{"formula": "O9Sc2V4", "sg": "P-3c1", "xc": "r2SCAN", "cell volume per atom [A^3/atom]": 10.6}
{"formula": "(10-11)-oriented C2GaZr4 surface", "sg": "P63/mmc", "xc": "r2SCAN", "E_surf [J m⁻²]": 1.92}
{"formula": "(10-14)-oriented CsLaTe2 surface", "sg": "R-3m", "xc": "r²SCAN+rVV10", "E_vac − E_CBM (semilocal DFT) [eV]": 2.73, "ionization potential (semilocal DFT) [eV]": 4.62}
{"formula": "Ca23GaO32Sn4", "sg": "Cm", "xc": "r²SCANh", "remark": "the magnetic order is undecided", "net magnetic moment μ [Bohr magnetons per atom]": 0.02}
{"formula": "(02-21)-oriented LaMg2Ni9 surface", "sg": "R-3m", "xc": "RPBE", "DFT (RPBE) adsorption energy for H* [eV]": -0.637, "CO adsorption energy (RPBE) [eV]": -2.04, "RPBE adsorption energy difference ΔE_H − ΔE_CO [eV]": 1.41}
{"formula": "Co15FeGe16Mg16", "sg": "I-42m", "xc": "r2SCAN", "bulk modulus B0 [GPa]": 90}
{"formula": "Cu2S2SiTe2Zn", "sg": "Fmm2", "xc": "r2SCAN", "theoretical E_gap [eV]": 0.41}
{"formula": "(310)-oriented Ni5Ta surface", "sg": "C2/m", "case": "spin-restricted", "xc": "r²SCAN+rVV10", "E_vac − EF [eV]": 5.03}